When the reaction OH* + HCOOH → O2CH* + H2O (surface group's replacement) on hydroxylated rutile SnO2(110), with 4.7 terminal OH and 4.7 bridging OH per nm² (1.29 nm² cell) is calculated with transition-state theory on HSE06-D3(BJ)//r2SCAN+rVV10 (remark: not checked against measurements; sensitive to the slab's thickness), the decadic logarithm of the rate per available site in 1/s, from the gas phase over the barrier, at 1 Torr and 100 °C is -4.7, the decadic logarithm of the rate per available site in 1/s, from the gas phase over the barrier, at 1 Torr and 200 °C is -3.6, the decadic logarithm of the rate per available site in 1/s, from the gas phase over the barrier, at 1 Torr and 300 °C is -2.9, the decadic logarithm of the rate per available site in 1/s, from the gas phase over the barrier, at 1 Torr and 400 °C is -2.4, the log10 of the rate constant in s⁻¹ from the adsorbed state at 100 °C is -3.3 and the log10 of the rate constant in s⁻¹ from the adsorbed state at 200 °C is -0.1.
When the reaction O-Zr(NEtMe)3* + H2 → O-ZrH(NEtMe)2* + HNEtMe (co-reactant's ligand exchange; following O-H* + Zr(NEtMe)4 → O-Zr(NEtMe)3* + HNEtMe; the grafted Zr is bonded to one O and one OH of the surface) on α-cristobalite SiO2(101) with 4.9 single silanols per nm² (1.63 nm² cell) is calculated with transition-state theory on RPBE//r2SCAN+rVV10 (remark: r2SCAN+rVV10 missed its lab check on barriers; a barrierless path may exist), the decadic logarithm of the rate of passage over the barrier (s⁻¹ per empty site) starting from gas at 1 Torr and 100 °C is -10.9, the decadic logarithm of the rate of passage over the barrier (s⁻¹ per empty site) starting from gas at 1 Torr and 200 °C is -7.8, the decadic logarithm of the rate of passage over the barrier (s⁻¹ per empty site) starting from gas at 1 Torr and 300 °C is -5.7 and the decadic logarithm of the rate of passage over the barrier (s⁻¹ per empty site) starting from gas at 1 Torr and 400 °C is -4.3.
When the ligand transfer F* + SOCl2 → Cl* + SOFCl, which hands Cl to a top La atom (originally bonded to 9 F) on (0001) LaF₃ (A = 1.33 nm² per surface cell) is calculated with transition-state theory on r2SCAN+rVV10 (remark: this method missed its lab check on barriers; a lower path may exist), the log10 of the rate in s⁻¹ at which a free site reacts over the barrier with the gas at 1 Torr, 150 °C is -10.3, the log10 of the rate in s⁻¹ at which a free site reacts over the barrier with the gas at 1 Torr, 250 °C is -8.1, the log10 of the rate in s⁻¹ at which a free site reacts over the barrier with the gas at 1 Torr, 350 °C is -6.6, the log10 of the rate constant (s⁻¹) from the adsorbed state at 150 °C is -6.6, the log10 of the rate constant (s⁻¹) from the adsorbed state at 250 °C is -2.8 and the log10 of the rate constant (s⁻¹) from the adsorbed state at 350 °C is -0.3.
We ran transition-state theory on HSE06-D3(BJ)//r2SCAN+rVV10 on the reaction PH3(g) + Cl* → PH2* + HCl(g) (exchange with a surface group; the molecule's H atom bonds to the surface group's Cl atom, and the rest of the molecule stays on the surface) at a surface Ga atom on GaP(110), otherwise clean (adsorbate on an adjacent P: H, cell area: 1.25 nm²) (remark: not checked against measurements; the barrier may be largely the molecule's release from another site; the products lie above the transition state; the saddle may be that of another motion) and found that its decadic logarithm of the rate of passage over the barrier (s⁻¹ per empty site) starting from gas at 1 Torr and 400 °C is -1.4, its decadic logarithm of the rate of passage over the barrier (s⁻¹ per empty site) starting from gas at 1 Torr and 550 °C is -0.6, its decadic logarithm of the rate of passage over the barrier (s⁻¹ per empty site) starting from gas at 1 Torr and 700 °C is -0.1, its log10 of the rate constant (s⁻¹) for reaction from the adsorbed state at 400 °C is 0.2, its log10 of the rate constant (s⁻¹) for reaction from the adsorbed state at 550 °C is 2.6 and its log10 of the rate constant (s⁻¹) for reaction from the adsorbed state at 700 °C is 4.2.
When the reaction O-Si(OEt)3* + H2O → O-Si(OH)(OEt)2* + EtOH (co-reactant's ligand exchange; following O-H* + Si(OEt)4 → O-Si(OEt)3* + EtOH; the grafted Si is bonded to one O of the surface) on hydroxylated α-Al₂O₃(0001) with 15.3 bridging OH per nm² (lateral cell size 1.37 nm²) is calculated with transition-state theory on RPBE//r2SCAN+rVV10 (remark: r2SCAN+rVV10 missed its lab check on barriers), the decadic logarithm of the rate of passage over the barrier (s⁻¹ per empty site) starting from gas at 1 Torr and 100 °C is -23.2, the decadic logarithm of the rate of passage over the barrier (s⁻¹ per empty site) starting from gas at 1 Torr and 200 °C is -18.1, the decadic logarithm of the rate of passage over the barrier (s⁻¹ per empty site) starting from gas at 1 Torr and 300 °C is -14.8 and the decadic logarithm of the rate of passage over the barrier (s⁻¹ per empty site) starting from gas at 1 Torr and 400 °C is -12.5.
We ran transition-state theory on RPBE//r2SCAN+rVV10 on the etch step (*Si)(*SiH)2Si(NH2) + HF(g) → (*Si)(*SiH)SiF(NH2) + *SiH2 (HF breaking the Si-Si chain bond) on hydrogen-terminated silicon (110) with one Si-H bond per top-layer atom (1.25 nm² slab model) (remark: r2SCAN+rVV10 missed its lab check on barriers) and found that its log base 10 of the number of barrier crossings per second per open site from the gas at 25 °C and 1 Torr is -27.2, its log base 10 of the number of barrier crossings per second per open site from the gas at 250 °C and 1 Torr is -14.5, its log base 10 of the number of barrier crossings per second per open site from the gas at 600 °C and 1 Torr is -7.7, its log10 of the rate constant in s⁻¹ for reaction from the adsorbed state at 25 °C is -22.0, its log10 of the rate constant in s⁻¹ for reaction from the adsorbed state at 250 °C is -7.3 and its log10 of the rate constant in s⁻¹ for reaction from the adsorbed state at 600 °C is 0.6.
When the ligand transfer F* + AlCl(CH3)2 → CH3* + AlFCl(CH3), which hands CH3 to a top Zr atom (originally bonded to 5 F and 3 O; already with 2 CH3 in place of as many F) on fluorinated monoclinic ZrO₂(1̄11) surface at a F coverage of 18.0 nm⁻² (A = 1.33 nm² per surface cell) is calculated with transition-state theory on HSE06-D3(BJ)//r2SCAN+rVV10 (remark: r2SCAN+rVV10 missed its lab check on barriers; a higher saddle may lie on the way; a surface atom is also pulled from its site; the barrier may be largely the molecule's release from another site; the products lie above the transition state; the starting surface has a lower form; the surface is metastable, as it has a lower form), the log10 of the rate in s⁻¹ at which a free site reacts over the barrier with the gas at 1 Torr, 350 °C is -2.0, the log10 of the rate constant (s⁻¹) from the adsorbed state at 150 °C is -6.4, the log10 of the rate constant (s⁻¹) from the adsorbed state at 250 °C is -2.8 and the log10 of the rate constant (s⁻¹) from the adsorbed state at 350 °C is -0.4.
When the reaction Ge-H* + SiCl4 → Ge-Cl* + SiHCl3 (ligand's swap with surface hydrogen) on H-saturated Ge(100)-(2×1) dimer surface, one H per dimer atom (lateral cell area of 1.28 nm²) is calculated with transition-state theory on RPBE//r2SCAN+rVV10 (remark: not checked against measurements), the decadic logarithm of the rate per available site in 1/s, from the gas phase over the barrier, at 1 Torr and 100 °C is -27.9, the decadic logarithm of the rate per available site in 1/s, from the gas phase over the barrier, at 1 Torr and 200 °C is -21.7, the decadic logarithm of the rate per available site in 1/s, from the gas phase over the barrier, at 1 Torr and 300 °C is -17.6 and the decadic logarithm of the rate per available site in 1/s, from the gas phase over the barrier, at 1 Torr and 400 °C is -14.7.